Computed values

Au4 Li2 Na1 (space group #139) / DFT (r2SCAN) / magnetic moment 0.00 μB/atom
Cs2Ti3O7 (space group P-421m) / DFT (r2SCAN) / magnetic moment 0.00 μB/atom